First-principles data

crystal  space group  functional  remark  result
Ni8Pd2Al5Ga  I4/mmm  PET-OMat-S (machine-learned potential)  -  VRH shear modulus G 70.07 GPa; VRH-averaged elastic modulus E 184.3 GPa; largest normal-mode wavenumber at the simulation cell's Brillouin-zone center 419.7 cm⁻¹; mixing energy relative to Ni₄PdAl₃ and Ni₄PdGa₃ in the P4/mmm structure -5.226 meV atom⁻¹; Poisson's ratio (Hill) 0.315; polycrystalline P-wave velocity 5.886 km/s
Ca2Ag7AuP4  Pm  PET-MAD-S 1.6 (machine-learned potential)  -  VRH shear modulus G 26.84 GPa; VRH-averaged elastic modulus E 72.31 GPa; largest normal-mode wavenumber at the simulation cell's Brillouin-zone center 299.3 cm⁻¹; Poisson's ratio (Hill) 0.347; polycrystalline P-wave velocity 3.961 km/s; aggregate shear-wave velocity VS 1.918 km/s
ordered TiRhAs₀.₅P₀.₅  P4̄m2  PET-OMAD-S (machine-learned potential)  -  VRH shear modulus G 58.64 GPa; VRH-averaged elastic modulus E 157.2 GPa; mixing energy relative to TiRhAs and TiRhP in the F4̄3m structure 3.441 meV atom⁻¹; Poisson's ratio (Hill) 0.340; polycrystalline P-wave velocity 5.850 km/s; aggregate shear-wave velocity VS 2.880 km/s
CuAgB2Se4  I-4  MACE-MPA-0 (machine-learned potential)  -  VRH shear modulus G 24.96 GPa; VRH-averaged elastic modulus E 67.92 GPa; largest normal-mode wavenumber at the simulation cell's Brillouin-zone center 502.2 cm⁻¹; Poisson's ratio (Hill) 0.360; polycrystalline P-wave velocity 4.488 km/s; aggregate shear-wave velocity VS 2.097 km/s
Zr₂PtGe₂  C2/m  SevenNet-0 (machine-learned potential)  -  VRH shear modulus G 29.98 GPa; VRH-averaged elastic modulus E 83.79 GPa; Poisson's ratio (Hill) 0.397; polycrystalline P-wave velocity 4.329 km/s; aggregate shear-wave velocity VS 1.787 km/s; Debye temperature derived from elastic moduli 227.7 K
Ge₃As₂P  C2/m  PET-OMat-S+D3(BJ) (machine-learned potential)  doubtful: it relaxed to a cell whose proportions differ from the given one's by over 8%  VRH shear modulus G 33.78 GPa; VRH-averaged elastic modulus E 79.76 GPa; Poisson's ratio (Hill) 0.181
Ti2MoFe  P4/mmm  EAM (force field)  -  VRH shear modulus G 65.93 GPa; VRH-averaged elastic modulus E 172.4 GPa; stiffness matrix element C11 211.1 GPa; stiffness matrix element C12 120.9 GPa; stiffness matrix element C13 123.7 GPa; stiffness matrix element C33 189.4 GPa
Ti3Ru2  P4/mmm  MACE-MPA-0 (machine-learned potential)  -  VRH shear modulus G 87.02 GPa; VRH-averaged elastic modulus E 227.1 GPa; stiffness matrix element C11 359.8 GPa; stiffness matrix element C12 111.2 GPa; stiffness matrix element C13 122.6 GPa; stiffness matrix element C33 315.6 GPa
Zr₂WCr₃  R3̄m  PET-OMat-S (machine-learned potential)  -  VRH shear modulus G 60.47 GPa; VRH-averaged elastic modulus E 162.4 GPa; stiffness matrix element C11 249.4 GPa; stiffness matrix element C12 127.1 GPa; stiffness matrix element C13 130.5 GPa; stiffness matrix element C33 277.6 GPa
Ba₂Cu₃O₅  Cmmm  SevenNet-0 (machine-learned potential)  -  VRH shear modulus G 41.09 GPa; VRH-averaged elastic modulus E 107.2 GPa; largest normal-mode wavenumber at the simulation cell's Brillouin-zone center 504.1 cm⁻¹; Poisson's ratio (Hill) 0.305; polycrystalline P-wave velocity 5.003 km/s; aggregate shear-wave velocity VS 2.651 km/s
ScMnRuSi₂  I4̄m2  PET-OMat-S (machine-learned potential)  -  VRH shear modulus G 62.45 GPa; VRH-averaged elastic modulus E 164.0 GPa; stiffness matrix element C11 208.4 GPa; stiffness matrix element C12 111.6 GPa; stiffness matrix element C13 111.0 GPa; stiffness matrix element C33 230.9 GPa
MgPb₂SSe₂  P3m1  DFT (PBEsol)  -  VRH shear modulus G 29.41 GPa; VRH-averaged elastic modulus E 75.71 GPa; stiffness matrix element C11 91.11 GPa; stiffness matrix element C12 38.80 GPa; stiffness matrix element C13 45.37 GPa
IrPt7Ni2  Cm  SevenNet-l3i5 (machine-learned potential)  -  VRH shear modulus G 66.52 GPa; VRH-averaged elastic modulus E 175.3 GPa; largest normal-mode wavenumber at the simulation cell's Brillouin-zone center 207.1 cm⁻¹; mixing energy relative to Ir₄Ni and Pt₄Ni in the R3̄m structure 31.63 meV atom⁻¹; Poisson's ratio (Hill) 0.318; polycrystalline P-wave velocity 3.632 km/s
Cu₂Ag₄Au₂Al  Cm  EAM (force field)  -  VRH shear modulus G 38.02 GPa; VRH-averaged elastic modulus E 104.1 GPa; largest normal-mode wavenumber at the simulation cell's Brillouin-zone center 249.4 cm⁻¹; mixing energy relative to Ag₄Au₄Al and Cu₄Ag₄Al in the Cm structure -23.74 meV atom⁻¹; Poisson's ratio (Hill) 0.369; polycrystalline P-wave velocity 4.011 km/s
Ca₃Y₃AsP₂S₃  Cm  DFT (PBEsol)  -  VRH shear modulus G 47.93 GPa; VRH-averaged elastic modulus E 116.9 GPa; largest normal-mode wavenumber at the simulation cell's Brillouin-zone center 287.1 cm⁻¹; mixing energy relative to CaYAsS and CaYPS in the R3m structure 1.067 meV atom⁻¹; Poisson's ratio (Hill) 0.219; polycrystalline P-wave velocity 5.948 km/s
La₈AgSn₂  C2/m  PET-MAD-S 1.6 (machine-learned potential)  doubtful: it relaxed to a cell whose proportions differ from the given one's by over 8%  VRH shear modulus G 13.49 GPa; VRH-averaged elastic modulus E 36.42 GPa; Poisson's ratio (Hill) 0.349; polycrystalline P-wave velocity 2.901 km/s; aggregate shear-wave velocity VS 1.395 km/s; Debye temperature derived from elastic moduli 147.5 K